Calculated properties

monoclinic V₃Ti₆AgNS₁₇ (space group Cm, no. 8) / r²SCAN / theoretical band-gap energy 0.00 eV
Sr3AlSb2P (space group Cmce) / HSE06 / theoretical band-gap energy 1.20 eV
triclinic K₃SbO (space group P1, no. 1) / HSE06 / theoretical band-gap energy 1.59 eV
monoclinic ordered Sb₂Te₀.₅Se₂.₅ (space group P2₁/c, no. 14) / G0W0 with spin-orbit coupling / theoretical band-gap energy 1.10 eV
orthorhombic Mo₂VN₅ (space group Cmcm, no. 63) / r2SCAN+rVV10 / theoretical band-gap energy 0.00 eV
rhombohedral SiB₃N₄ (space group R3̄m, no. 166) / HSE06 / theoretical band-gap energy 4.26 eV
rhombohedral ordered KTa₀.₅Nb₀.₅O₃ (space group R3, no. 146) / HSE06 / theoretical band-gap energy 5.77 eV [expt.: KTa0.5Nb0.5O3 (alloy): band gap 3.6 eV]
tetragonal K₆Rb₆Cs₂Si₄Te₃F₂₄ (space group I4mm, no. 107) / HSE06 / theoretical band-gap energy 2.94 eV
rhombohedral Ga₂Fe₂SmLa₃O₁₂ (space group R32, no. 155) / r²SCAN (remark: 4f levels left out) / theoretical band-gap energy 2.00 eV
MgHfN2 (space group R-3m) / DD-r2SCANH with spin-orbit coupling / theoretical band-gap energy 2.41 eV
orthorhombic AlAgSeS (space group Pna2₁, no. 33) / HSE06 / theoretical band-gap energy 2.89 eV
cubic Gd₃CeO₆ (space group Ia3̄, no. 206) / HSE06 / theoretical band-gap energy 2.63 eV
Ta5C4Sb2 (space group R-3m) / r²SCAN / theoretical band-gap energy 0.00 eV
NaGaSi2O6 (space group C2/c) / HSE06 / theoretical band-gap energy 6.45 eV
LiAg3Ta4O12 (space group Pm) / TASK / theoretical band-gap energy 2.85 eV
orthorhombic AlBiSr₂S₅ (space group Pnma, no. 62) / HSE06 / theoretical band-gap energy 3.24 eV